Calculated properties

* Ba2La3S6 in C2/m: r2SCAN+rVV10 partial DOS of Ba 5d states at E$_{F}$ per eV and Ba atom 0.47, partial DOS of La 5d states at E$_{F}$ per eV and La atom 0.61, partial DOS of La 4f states at E$_{F}$ per eV and La atom 0.069, partial DOS of S 3p states at E$_{F}$ per eV and S atom 0.037